Calculated properties

cubic Cu (space group Fm-3m), brittle cleavage along a (100) sheet of Sc solutes occupying Cu lattice sites, 3.92 Sc atoms/nm² (1 per 4 primitive surface cells), charge-neutral supercell, cleaved between atomic layers 1.79 Å apart
functional: r2SCAN meta-GGA
rigid separation energy (rigidly separated, far apart): 3.430 J/m²

hydroxylated monoclinic ZrO2(-111), with 4.5 bridging OH per nm², surface Zr atom (bonded to 6 O, and to N of the adsorbate; 1.5 Å below the adsorbate-free surface's top heavy atom) beside intact adsorbed NEt3, coverage 0.75 per nm²
functional: r²SCAN+rVV10
shortest bond length Zr-O: 2.05 Å
longest bond length Zr-O: 2.35 Å
bond length Zr-N (to the adsorbate): 2.81 Å